Q: What does rev-vdW-DF2 give for chromium diselenide (CrSe2) [P-3m1]?
A: The magnetic moment is 0.73 Bohr magnetons per atom.

Q: What does PBE give for CoPdGe [P-62m] (on the lattice of IrPdGe)?
A: The magnetic moment is 0.36 Bohr magnetons per atom.

Task: estimate the vdW-DF-cx result for HgRuRb2F6 [Fm-3m].
Answer: magnetic moment 0.20 Bohr magnetons per atom

Q: What does PBE+U give for Ba5V2BiO10 [Cm]?
A: The magnetic moment is 0.17 Bohr magnetons per atom.

Q: What does RPBE give for body-centered cubic cobalt?
A: The magnetic moment is 1.79 Bohr magnetons per atom.
Measurements on it find a saturation moment per atom of 1.41 μB (bcc).

Q: What does PBE+U give for CrBiLiO4 [P4322]?
A: The magnetic moment is 0.29 Bohr magnetons per atom.

Q: What does LDA give for PdPt2Ni9 [P4/mmm]?
A: The magnetic moment is 0.59 Bohr magnetons per atom.

Task: estimate the PBE+U result for a sheet of CuNiO4 (+3% biaxial strain in its plane).
Answer: magnetic moment 0.19 Bohr magnetons per atom

Q: What does PBE+U give for V2CuBaF11 [I4/m]?
A: The magnetic moment is 0.13 Bohr magnetons per atom.

Task: estimate the r²SCAN result for ordered K0.5Na3.5MnO3 [C2/m].
Answer: magnetic moment 0.00 Bohr magnetons per atom

Task: estimate the LDA result for half-Heusler NiErSb [F-43m] (-1.5% biaxial strain parallel to (001)).
Answer: magnetic moment 0.93 Bohr magnetons per atom

Task: estimate the PBEsol result for CuAu2Co [C2/m] (+1% biaxial strain parallel to (100)).
Answer: magnetic moment 0.42 Bohr magnetons per atom

Task: estimate the r²SCAN result for InMn2Mo4O17 [P-3m1].
Answer: magnetic moment 0.29 Bohr magnetons per atom

Task: estimate the RPBE result for PtVSe4 [C2/m] (-2.4% biaxial strain parallel to (100)).
Answer: magnetic moment 0.20 Bohr magnetons per atom

Q: What does LDA give for AgCo [P-6m2] (uniaxially strained by -1.2% along [11-20])?
A: The magnetic moment is 0.80 Bohr magnetons per atom.

Q: What does PBEsol give for RuNi6Al [P4/mmm]?
A: The magnetic moment is 0.40 Bohr magnetons per atom.